Computed values

[r²SCAN+rVV10] pristine GaN(10-10), band of the antisymmetric N-C stretch of CH3 bonded to N (mixed with the rock of CH3 bonded to N; the lower in wavenumber of 2 such; 3 modes per cell) at the reacting site after the step Hf(NMe2)4 → Hf(NMe2)3* + NMe2*, computational cell 1.0 nm² in area (remark: the product may have lower forms): lowest harmonic frequency in the band = 1048 cm⁻¹, maximum harmonic wavenumber among the band's modes = 1060 cm⁻¹
[PBEsol ΔSCF on r²SCAN+rVV10 geometries] bare (10-10) facet of hexagonal wurtzite ZnO, C atom (in C5H7O2; bonded to H and 2 C) of reacted acetylacetone (enol) (split into C5H7O2 (on Zn) and H (on O)), at a coverage of 0.75/nm² (remark: other products may be lower): C 1s binding energy (referenced to the vacuum level of the adsorbate-free surface, calibrated to one measured line) = 289.44 eV
[PBEsol at r²SCAN's lattice] 4H-SiC (space group P63mc), P on C's site next to Ti on Si's site, 4H polytype, charge 0, Cs but nearly C3v symmetry: average distance between the defect P atom and 3 neighboring Si atoms = 2.162 Å
[PW6B95-D3(BJ)//ωB97X-D3(BJ)] the product complex of the gas-phase abstraction Ga(C2H5)3 + NH2 → Ga(CH3CH)(C2H5)2 + NH3, doublet (remark: not checked against measurements): H − H(separated reactants) at 298 K = -113.5 kJ mol⁻¹
[LAK on r²SCAN geometries] BAs (F-43m) with 6.25% of the B atoms replaced by Cd (2.3×10²¹ cm⁻³), periodically repeated neutral dopants, lattice constants fixed at the undoped r2SCAN values, no SOC (remark: not checked against measurements; its carriers are neither clearly free nor bound; the valence band edge is ill-defined): doping-induced shift of the lowest VBM-derived level = -1.111 eV, spectral weight of the lowest sublevel of the split valence band edge = 28 %, valence band edge shift due to doping (second split component from the bottom) = 0.624 eV, SW of the 2nd-lowest VBM sublevel = 65 %
[transition-state theory with Eckart tunneling on ωB97M-V//ωB97X-D3(BJ)] the gas-phase protolysis SiH(N(CH3)2)3 + HI → SiHI(N(CH3)2)2 + HN(CH3)2 (remark: this method missed its lab check on rates; overstated, as the saddle lies below the reactants): log10 k_HPL at 100 °C (k in cm³/molecule/s) = -12.9, log10 k_HPL at 200 °C (k in cm³/molecule/s) = -13.2, log10 k_HPL at 300 °C (k in cm³/molecule/s) = -13.3, log10 k_HPL at 400 °C (k in cm³/molecule/s) = -13.4
[r²SCAN ΔSCF on r²SCAN+rVV10 geometries] Cu(111) (clean surface), C atom (in C10H10La; bonded to H, 2 C and La; one of 10 alike) of reacted LaCp3 (split into C10H10La (on Cu) and C5H5 (on Cu)), at a coverage of 1.14/nm² (remark: its lab check passed, but had no case like this; other products may be lower; a charge-transfer final state, so the main line may lie higher): C 1s BE (vs. EF, one-point calibration to experiment) = 284.64 eV
[one-shot HSE06 on r²SCAN+rVV10 orbitals and geometries] a free-standing (01-11) film of 6 cation layers cut from hexagonal (P-3m1) La2O3, indexed on a 3.9 × 3.9 × 6.1 Å cell, 2×1 cell, with 3 NH3 taken up on each face per 55 Å² cell (remark: this method missed its lab check; some molecules are loosely bound and turn easily; sensitive to the arrangement of H; the k-mesh can miss a band edge): ionisation potential from the bulk valence band maximum averaged over the two faces = 5.17 eV
[HSE06 on r²SCAN+rVV10 geometries] polar Pca2₁ Hf0.5Zr0.5O2 with cation-site fractions of 12.5% Y and 6.25% Mo, stress-free, one SQS (Hf13Zr13Y4Mo2O64), homogeneous switching, polar layers become spacers and spacers become polar: calculated band gap (at the transition state) = 3.22 eV
[HSE06-D3(BJ)//r²SCAN+rVV10] hydrogen-passivated (2×1) reconstruction of the germanium (001) surface, outside the reaction site, reaction SiH2Cl2(g) → SiH2Cl* + Cl* (dissociative adsorption; SiH2Cl goes to the Ge atom and Cl to the Ga atom) at the two atoms of one dimer (bare Ge and bare Ga), slab model with a 2.56 nm² lateral cell (remark: r2SCAN+rVV10 missed its lab check on barriers; its electronic state is in doubt): reverse barrier = 1.20 eV
[LDA on r²SCAN+rVV10 geometries] a free-standing (100) film of 8 cation layers cut from polar orthorhombic (Pmn21) HfO2, indexed on a 3.4 × 5.1 × 3.8 Å cell, with 2 H2O taken up on each face per 39 Å² cell (remark: not checked against measurements; sensitive to the arrangement of H): unsigned vacuum potential jump ΔV_vac between opposite faces = 0.01 eV
[r²SCAN+rVV10] α-MoO3(010) (initially bare) after replacement of 5.4 O/nm² with 2 Cl per O, periodic surface cell, 1.29 nm² in area (remark: a rebuilt layer, which a real surface needn't reach; the slab may be too thin): HOMO level of the slab's upper half relative to vacuum = -7.94 eV, vacuum-referenced CBM projected on the upper half of the slab = -6.30 eV
[r²SCAN] hexagonal tantalum diboride (space group P6/mmm), interstitial carbon (C(i)) diffusion, highest saddle point for diffusion in the (001) plane, C coordinated by 2 B (remark: the real crystal is probably full of vacancies, unlike this ideal one): minimum C-B distance = 1.44 Å, C offset from the nearest ideal B position = 0.91 Å, carbon hopping distance = 1.07 Å
[rev-vdW-DF2 on r²SCAN+rVV10 geometries] a-MgSiO3, one Ne atom, at one cell's bottleneck, in a ring of 3 Mg, 3 Si and 6 O atoms, centred 1.63 Å from the nearest atom of the undisturbed glass, closest contact Ne to O 2.33 Å (remark: not checked against measurements; a learned potential made the glass; bonds of the glass change): energy barrier for permeation from the gas phase to the highest saddle point on the most favourable path through the glass = 1.89 eV, diffusion energy barrier ΔE_diff (top of the easiest pathway through the glass, with the lowest-energy site as zero) = 1.64 eV
[PBEsol on HSE06 geometries] gallium monoarsenide, (H(i)–O(As)) defect complex, charge +1, spin 1/2, about Cs symmetry, nucleus: As with 4 Ga at 2.43 to 2.45 Å, 2.43 Å from the atom with the most spin, mean of 2 alike (remark: this charge is never the stable one; the isotropic part lacks core polarization; in a test radical the isotropic part was over 25% off the all-electron value): isotropic hyperfine coupling to arsenic-75 = 26.4 MHz, axial hyperfine interaction parameter b for ⁷⁵As (where A∥ = a + 2b) = 15.7 MHz
[r²SCAN] non-crystalline In–Ga–Zn oxide with [In]:[Ga]:[Zn] = 3:1:2, 21 non-hydroxyl O atoms (those within 4 Å of the defect) at an O vacancy holding two H (charge +2; as one H on metal and a hydroxyl; the missing O was bonded to 1 In and 2 Zn; nearest metals Zn at 1.9 Å, Zn at 2.0 Å, In at 2.1 Å, In at 3.3 Å and Ga at 3.4 Å) (remark: not checked against measurements; a learned potential made the glass; without the cell's charged background, about 0.2 eV higher per unit of positive charge): average defect-induced change in the initial-state O 1s binding energy of the same atoms = 0.16 eV
[r²SCAN+rVV10//rev-vdW-DF2] reaction MoH(Cp)* → MoH* + (Cp)* on Mo/Si-terminated tetragonal MoSi2(110) (remark: the same calculation in rev-vdW-DF2 missed its lab check; the saddle has no imaginary mode on a rigid slab): barrier height from the adsorbed reactant to the transition state = 3.06 eV
[TASK] O atom in an interstitial position near the boundary between orthorhombic Hf0.5Zr0.5O2(100) and amorphous SiO2, z = 4.8 Å into a-SiO2 (z = 0 at interface 1), nearest bonded atoms 2 Si at q = 0 and 2 Si at q = -2 (remark: one site in one model; the defect moves or rebonds away from this site; its depth differs with its charge; the same calculation in HSE06 missed its lab check): spacing of the (q/q−1) and (q+1/q) charge transition levels, U_eff = ε(q/q−1) − ε(q+1/q), at q = -1 = 0.27 eV
[r²SCAN] amorphous In-Zn oxide (In:Zn = 1:5), O atom (bonded to 4 Zn; 2.97 Å from the defect) (the lower in coupling of 2 such) at an O vacancy holding one H (charge +1; as H on metal; the missing O was bonded to 4 Zn; nearest metals Zn at 1.9 Å, Zn at 2.0 Å, Zn at 2.0 Å, Zn at 2.6 Å and In at 3.0 Å) (remark: such values missed their lab check; a learned potential made the glass; the sign means little, as η is near 1): ¹⁷O QCC (C_Q) = -1.50 MHz, asymmetry ηQ of the quadrupole coupling tensor = 0.91
[r²SCAN] added sulfur atom in amorphous Ti35Si22N43, in one cell, at the highest saddle of the easiest endless path, with nearby atoms Ti 2.26, Ti 2.28, Ti 2.33, Ti 2.33, N 2.38, Ti 2.38 Å away, without zero-point energy (remark: not checked against measurements; for H in metallic glasses such barriers are mostly above the measured ones; a learned potential made the glass): activation energy Qp for permeation from gaseous triplet S2 on a per-atom basis = 2.15 eV
[rev-vdW-DF2] AlH3I on Al-terminated D0₂₃-ZrAl3(110): shortest bond from adsorbate Al to surface Al = 2.71 Å, d(Al_ads–Zr_surf), shortest = 2.83 Å, d(H_ads–Al_surf), shortest = 1.73 Å, d(I_ads–Al_surf), shortest = 2.85 Å, longest Al-H bond length in the adsorbate = 1.90 Å, aluminum–iodine bond length in the adsorbate = 2.73 Å
[r²SCAN] non-crystalline In–Ga–Zn oxide with [In]:[Ga]:[Zn] = 2:1:1, Zn atom (neighbours O at 1.98, 2.01, 2.08 and 2.12 Å; H at 1.68 Å; nearest metal Zn at 2.74 Å; 1.68 Å from the defect) at an O vacancy holding one H (charge -1; as H on metal; the missing O was bonded to 1 In, 1 Ga and 1 Zn; nearest metals Ga at 1.5 Å, In at 1.9 Å, Zn at 2.4 Å, Ga at 3.4 Å and Ga at 3.6 Å) (remark: such values missed their lab check; a learned potential made the glass; it may ionize in a larger cell; metals trap two of the electrons, and in HSE06 such forms are almost never as stable as charge +1): QCC C_Q for Zn-67 = 11.6 MHz, asymmetry ηQ of the quadrupole coupling tensor = 0.66
[r²SCAN] a-InGaO (In:Ga = 1:1), O atom (bonded to 3 Ga; 3.37 Å from the defect) at an O vacancy (charge +2; the missing O was bonded to 1 In and 2 Ga; nearest metals In at 2.4 Å, Ga at 2.9 Å, In at 3.3 Å, Ga at 3.4 Å and Ga at 3.5 Å) (remark: such values missed their lab check; a learned potential made the glass; includes a lasting rearrangement of the glass): ¹⁷O QCC (C_Q) = 5.31 MHz, asymmetry ηQ of the quadrupole coupling tensor = 0.44
[HSE06 on r²SCAN geometries] amorphous In-Ga-Zn oxide (In:Ga:Zn = 1:3:6), O atom (bonded to 1 In and 3 Zn at 1.90 to 2.07 Å), defect-free, quenched sample 7 (remark: such values missed their lab check; a learned potential made the glass): ¹⁷O QCC (C_Q) = -1.35 MHz